| Crystal | System | Method | Remark | Se 3d5/2 binding energy (referenced to the Fermi level, calibrated to one measured line) [eV] |
|---|---|---|---|---|
| bare Co(0001) | Se atom (bonded to 3 Co of the surface) of reacted H2Se (split into Se (on Co) and 2 × H (on Co)), coverage 1.19 per nm² | r²SCAN ΔSCF on r²SCAN+rVV10 geometries | its lab check passed, but had no case like this; its calibration, in a metal, may not carry over; other products may be lower | 53.42 |